Compound & System & Method & Remark & Result \\
\hline
amorphous indium gallium zinc oxide with an atomic ratio of In:Ga:Zn = 1:3:6 & O atom (bonded to 1 Ga and 2 Zn; 3.13 Å from the defect) at an O vacancy (charge +2; the missing O was bonded to 1 Ga and 3 Zn; nearest metals Zn at 2.0 Å, Zn at 2.0 Å, Ga at 2.2 Å, Zn at 2.8 Å and Ga at 3.0 Å) & DFT-r2SCAN & such values missed their lab check; a learned potential made the glass; includes a lasting rearrangement of the glass; the sign means little, as η is near 1 & quadrupole coupling C_Q of ¹⁷O -5.50 MHz; field-gradient asymmetry η 0.99 \\
a-InGaZnO$_{4}$ (low density, 4.75 g/cc) & O atom (neighbours In at 2.08 Å (which has 4 O), In at 2.10 Å (4 O), In at 2.17 Å (5 O); 2.58 Å from the defect) at an O vacancy holding one H (charge +1; as H on metal; the missing O was bonded to 2 In and 1 Ga; nearest metals Ga at 1.7 Å, In at 2.2 Å, In at 2.3 Å, Ga at 3.0 Å and Zn at 3.1 Å) & HSE06 on r2SCAN geometries & such values missed their lab check; a learned potential made the glass & quadrupole coupling C_Q of ¹⁷O 5.96 MHz; field-gradient asymmetry η 0.07 \\
amorphous In-Ga-Zn oxide (In:Ga:Zn = 5:1:3) & O atom (bonded to 2 In and 2 Zn; 3.54 Å from the defect) at an O vacancy with one H 2.5 Å away (charge -1; as H on metal; the missing O was bonded to 2 In, 1 Ga and 1 Zn; the metals nearest to the vacant site are In at 1.8 Å, In at 1.9 Å, In at 2.7 Å, In at 3.3 Å and Ga at 3.6 Å) & DFT-r2SCAN & such values missed their lab check; a learned potential made the glass; it may ionize in a larger cell; metals trap two of the electrons, and in HSE06 such forms are almost never as stable as charge +1 & quadrupole coupling C_Q of ¹⁷O -2.25 MHz; field-gradient asymmetry η 0.80 \\
amorphous Ga-Zn oxide (Ga:Zn = 1:1) & O atom (bonded to 2 Ga and 1 Zn; 3.19 Å from the defect) at interstitial H (charge -1; as H on metal; nearest metals Zn at 1.6 Å, Ga at 2.1 Å, Ga at 2.4 Å, Zn at 3.0 Å and Zn at 3.1 Å) & HSE06 on r2SCAN geometries & such values missed their lab check; a learned potential made the glass; usually not the lowest form at this charge; the sign means little, as η is near 1 & quadrupole coupling C_Q of ¹⁷O -4.22 MHz \\